GeSiC in #44 (+1% biaxial strain in the (001) plane) was studied in PET-OMat-S (machine-learned potential), where its energy difference ΔE with respect to the unstrained lattice equals 1.630 meV per atom and its average in-plane stress (tensile positive) equals 1.846 GPa.

Within SevenNet-l3i5+D3(BJ) (machine-learned potential), InGaO3 in #148 (-2% biaxial strain in the (0001) plane) is found to have an energy difference ΔE with respect to the unstrained lattice of 10.47 meV per atom and an average in-plane stress (tensile positive) of -7.498 GPa.

Within PET-OMat-S (machine-learned potential), zinc-blende Sn0.5Ge0.5 (-1% biaxial strain in the (110) plane) is found to have an energy difference ΔE with respect to the unstrained lattice of 1.811 meV per atom and an average in-plane stress (tensile positive) of -0.985 GPa.

Within SevenNet-l3i5 (machine-learned potential), ScPb2TaO6 in #38 (+3.6% biaxial strain in the (010) plane, other dimensions held) is found to have an energy difference ΔE with respect to the unstrained lattice of 24.80 meV per atom and an average in-plane stress (tensile positive) of 7.035 GPa.

Fe6PdNi in #123 (-3% biaxial strain in the (001) plane) was studied in PET-OMat-S (machine-learned potential), where its energy difference ΔE with respect to the unstrained lattice equals 2.365 meV per atom and its average in-plane stress (tensile positive) equals -0.761 GPa.

Within PET-MAD-S 1.6 (machine-learned potential), ordered Hf0.5Ti0.5O2 in #119 (+0.75% biaxial strain in the (001) plane) is found to have an energy difference ΔE with respect to the unstrained lattice of 1.234 meV per atom and an average in-plane stress (tensile positive) of 2.084 GPa.

Within SevenNet-0 (machine-learned potential), In3Ga2P4As in #160 (-0.75% uniaxial strain along [0001]) is found to have an energy difference ΔE with respect to the unstrained lattice of 0.335 meV per atom and a uniaxial stress (tension positive) of -0.582 GPa.

niobium oxide trichloride in #136 (-3.6% biaxial strain in the (001) plane) was studied in PET-OMAD-S+D3(BJ) (machine-learned potential), where its energy difference ΔE with respect to the unstrained lattice equals 6.912 meV per atom and its average in-plane stress (tensile positive) equals -1.696 GPa.

Within Stillinger-Weber (force field), a 2D form of WMoSe3Te (+1.5% uniaxial strain in its plane, at right angles to a shortest lattice vector) is found to have an energy difference ΔE with respect to the unstrained lattice of 2.356 meV per atom and a uniaxial stress (tension positive) of 1.536 N/m.

In2AsN in P-4m2 (-3% biaxial strain in the (001) plane, other dimensions held) was studied in r2SCAN+rVV10, where its energy difference ΔE with respect to the unstrained lattice equals 25.70 meV per atom and its average in-plane stress (tensile positive) equals -6.730 GPa.

Within GFN1-xTB (tight binding), 2H-indium monoarsenide (+2.4% biaxial strain in the (11-20) plane) is found to have an energy difference ΔE with respect to the unstrained lattice of 7.743 meV per atom and an average in-plane stress (tensile positive) of 1.886 GPa.

Within PET-OMat-S (machine-learned potential), ordered Ge0.5Sn0.5C in #160 (+2.4% uniaxial strain along [0001], other dimensions held) is found to have an energy difference ΔE with respect to the unstrained lattice of 7.181 meV per atom and a uniaxial stress (tension positive) of 6.275 GPa.

Within PET-OMat-S (machine-learned potential), a 2D form of InGaSSe (-0.5% biaxial strain in its plane) is found to have an energy difference ΔE with respect to the unstrained lattice of 0.383 meV per atom and a mean normal membrane stress (tension positive) of -0.385 N/m.

Within SevenNet-l3i5 (machine-learned potential), Zr3CN2 in #12 (+3% uniaxial strain along [100], other dimensions held) is found to have an energy difference ΔE with respect to the unstrained lattice of 12.89 meV per atom and a uniaxial stress (tension positive) of 10.49 GPa.

Within SevenNet-l3i5 (machine-learned potential), Y3Sc2InN6 in Cm (+2% biaxial strain in the (001) plane) is found to have an energy difference ΔE with respect to the unstrained lattice of 11.05 meV per atom and an average in-plane stress (tensile positive) of 6.389 GPa.

Sn3SeTe2 in #12 (+1.6% uniaxial strain along [010], other dimensions held) was studied in DFT-PBEsol, where its energy difference ΔE with respect to the unstrained lattice equals 2.001 meV per atom and its uniaxial stress (tension positive) equals 1.357 GPa.

Within DFT (LDA), corundum-type In2O3 in R-3c (+1.5% shear strain between [1-100] and [0001]) is found to have an energy difference ΔE with respect to the unstrained lattice of 0.552 meV per atom and a stress in shear of 0.930 GPa.

Within rev-vdW-DF2, CuBiSeCl2 in Cmcm (+2.4% biaxial strain in the (001) plane) is found to have an energy difference ΔE with respect to the unstrained lattice of 3.035 meV per atom.

Within DFT-PBEsol, Sr3GeS in #156 (+1% biaxial strain in the (0001) plane) is found to have an energy difference ΔE with respect to the unstrained lattice of 0.770 meV per atom and an average in-plane stress (tensile positive) of 0.601 GPa.

α-quartz SiO2 in P3221 (+1.2% uniaxial strain along [0001]) was studied in Tersoff (force field), where its energy difference ΔE with respect to the unstrained lattice equals 0.420 meV per atom and its uniaxial stress (tension positive) equals 0.822 GPa.

Within rigid-ion Morse (force field), ordered Ge0.5Si0.5O2 in #18 (+1.2% biaxial strain in the (100) plane) is found to have an energy difference ΔE with respect to the unstrained lattice of 4.526 meV per atom and an average in-plane stress (tensile positive) of 6.673 GPa.

Within MEAM (force field), MnFe5Ni6 in #123 (-1% biaxial strain in the (001) plane) is found to have an energy difference ΔE with respect to the unstrained lattice of 2.389 meV per atom and an average in-plane stress (tensile positive) of -3.421 GPa.

Sr2HfTiO6 in #87 (-1.5% biaxial strain in the (001) plane) was studied in DFT-PBEsol, where its energy difference ΔE with respect to the unstrained lattice equals 6.047 meV per atom and its average in-plane stress (tensile positive) equals -4.940 GPa.

Within PET-OMat-S (machine-learned potential), double perovskite Ca2TiSiO6 (+4.5% biaxial strain in the (001) plane) is found to have an energy difference ΔE with respect to the unstrained lattice of 42.13 meV per atom and an average in-plane stress (tensile positive) of 13.16 GPa.